Task: estimate the r²SCAN+rVV10 result for a free-standing (111) film of 6 cation layers cut from polar orthorhombic (Pca21) ZrO2 (polar axis c, with 1 × (OH⁻ added on the positive face and H⁺ added on the negative face), doped with 1 Ti for Zr per 46 Å² cell, dopants in the middle layers) (remark: not checked against measurements).
Answer: effective coordination number averaged over Ti sites 5.7, ⟨d_bond⟩ of Ti 2.007 angstrom, mean net atomic charge of Ti from Bader analysis 2.35 e and average bond vector change in regions remote from the dopants 0.01 angstrom